r²SCAN+U predicts that F6KMnRb in F-43m, No. 216 has a ΔEf of -2.89 eV per atom.

r²SCAN+rVV10 gives Cl3RbTi in P-6m2, No. 187 a theoretical band-gap energy of 0.42 eV.

r²SCAN+D4 predicts that BrSe2 in Cm, No. 8 has an average volume per atom of 34.1 Å^3/atom.

DFT (PBE) gives Gd2MnO5 in C2/m, No. 12 a maximum magnetic moment on an individual atom of 6.79 μ_B, a volume magnetization μ0M of 0.00 T and a lowest energy among non-FM spin configurations, referenced to FM of -9 meV per magnetic atom.

hybrid DFT (HSE06) predicts that Ba2Nb3O10Rb in Cm, No. 8 has a theoretical band-gap energy of 3.18 eV.

r²SCAN+rVV10 gives GaSnSr in P6_3/mmc, No. 194 a ρ of 5.47 g cm⁻³, a ΔE vs. competing phases of -23 meV atom⁻¹, a cohesive energy per atom of 3.47 eV per atom and a density of states at the Fermi level of 0.16 per eV per atom.

DFT (r2SCAN) predicts that PtZr2 in I4/mcm, No. 140 has a theoretical band-gap energy of 0.00 eV.

r²SCAN+rVV10 predicts that AuBiNa2 in P4_12_12, No. 92 has a ρ of 5.75 g cm⁻³, a ΔE vs. competing phases of 170 meV atom⁻¹, a cohesive energy per atom of 2.40 eV per atom and a density of states at the Fermi level of 0.01 per eV per atom.

DFT (r2SCAN) gives Co3Be2B4 in P6/mmm a maximum magnetic moment on an individual atom of 0.92 μ_B, a volume magnetization μ0M of 0.47 T, an absolute spin polarisation at the Fermi level of 15 % and a lowest energy among non-FM spin configurations, referenced to FM of 8 meV per magnetic atom.

DFT (PBE) predicts that Be12V in I4/mmm, No. 139 has a maximum magnetic moment on an individual atom of 0.47 μ_B, a volume magnetization μ0M of 0.00 T, an absolute spin polarisation at the Fermi level of 0.0 % and a lowest energy among non-FM spin configurations, referenced to FM of -5 meV per magnetic atom.

r²SCAN+U+rVV10 gives Fe2NaO4 in P-1, No. 2 an average volume per atom of 11.9 Å^3/atom.

DFT (r2SCAN) gives FeLiN2Sr2 in P4_2/mnm, No. 136 a maximum magnetic moment on an individual atom of 2.44 μ_B, a volume magnetization μ0M of 0.00 T and a lowest energy among non-FM spin configurations, referenced to FM of -3 meV per magnetic atom.